DFT results

Cu2MgSiTe4 [I-42m, no. 121], Zn-on-Cu substitution (ZnCu), in the growth environment that most promotes this defect / r2SCAN+rVV10 with HSE06 band edges (remark: further charges may be stable) / energy of defect formation with the Fermi level at the gap centre 0.68 eV